DFT results

Within r²SCAN on HSE06 geometries, the complex formed by a C self-interstitial and the O interstitial in 4H-silicon carbide (4H polytype, charge +1, spin 1/2, about Cs symmetry, nucleus: C with 1 C at 1.44 Å and 3 Si at 1.85 to 1.92 Å, 1.44 Å from the atom with the most spin) (remark: in a test radical the isotropic part was over 25% off the all-electron value) is found to have an isotropic HFCC for ¹³C of -7.45 MHz and a dipolar ¹³C hyperfine coupling constant T (A∥ = a_iso + 2T) of 6.83 MHz.